According to PBEsol, Ac3LuO6 (Cm) has a total (electronic + ionic) dielectric constant of 22.4. According to HSE06, SiZr2TiO8 (Cmm2) has a cell volume per atom of 10.8 Å³ per atom. According to r2SCAN, CuBiZrS4 (Imma) (at 2 GPa) (remark: without LO-TO splitting) has a maximum zone-center phonon frequency (no LO-TO splitting) of 350 1/cm. According to HSE06+D3(BJ), Pt3Se4Te2 (P3m1) (+1.6% uniaxial strain along [11-20], other dimensions held) has a near-Fermi-level density of states (DOS, window half-width ≈ 0.2 eV) of 0.241 states/eV per atom, an energy relative to the unstrained structure of 3.636 meV atom⁻¹ and a uniaxial stress (tension positive) of 3.448 GPa. At the r2SCAN level, CaCdO2 (R-3m) (remark: without LO-TO splitting) shows a maximum zone-center phonon frequency (no LO-TO splitting) of 468 1/cm. According to r2SCAN+SOC, Hf3Zn2Ga (P-3m1) has a cell volume per atom of 17.8 Å³ per atom. At the r2SCAN level, Al5PAs4 (R3m) shows a me* of 0.32 m_e. According to HSE06+BSE, InGaS2 (Pmn21) (-0.8% uniaxial strain along [010]) has a BSE refractive index at 589 nm of 3.258. At the HISS+SOC level, Ga5PAs4 (Imm2) shows a computed band-gap energy of 2.02 eV. Measurements on GaP0.2As0.8 (alloy, F-43m) find a band gap of 1.65 eV (300 K, direct, electroreflectance). At the r2SCAN level, BaAg2 (P6/mmm) shows a near-Fermi-level density of states (DOS, window half-width ≈ 0.4 eV) of 0.423 states/eV per atom. According to r2SCAN+D3(BJ), InGa3TeSe3 (Cm) has a me* of 0.15 m_e. At the HSE06 level, CuAgB2S4 (I-4) (+2.4% biaxial strain in the (100) plane, other dimensions held) shows a mean nearest-neighbour (NN) spacing of 2.089 angstrom, a shortest S–neighbor distance in the first coordination shell of 1.961 angstrom and a longest S bond length in the first coordination shell of 1.987 angstrom.